- Hg₂ZnTe₃ [C2, #5], Li atom occupying a Hg lattice site, 1 out of 8: DFT-PBE energy of substitution -0.77 eV
- C [R-3m], As substituting for C, under +0.5% of biaxial strain in the (111) plane, 1 in 32: PET-OMat-S (machine-learned potential) energy of substitution 6.26 eV
- RuNbO₄ [Cmmm, #65], N atom occupying an O lattice site (next to 2 Nb and 1 Ru), 1 out of 16: SevenNet-l3i5 (machine-learned potential) energy of substitution 2.88 eV
- SrRuO₃ [Imma, #74], F atom occupying an O lattice site (5-fold site), 1 out of 18: WC (remark: doubtful: it includes the strain energy of another functional's geometry) energy of substitution -0.64 eV